{"compound": "fluorinated monoclinic HfO2(001), with 7.6 bridging F per nm²", "system": "Ge atom (bonded to 4 H) of intact adsorbed GeH4, coverage 0.95 per nm²", "method": "PBEsol ΔSCF on r2SCAN+rVV10 geometries", "remark": "not checked against measurements; one of several forms of this termination; the surface is metastable, as it has a lower form; a 3p hole stands in for the 3d one", "core-level Ge 3d5/2 binding-energy shift (relative to Ge bonded to 4 H in gaseous GeH4) [eV]": -0.34}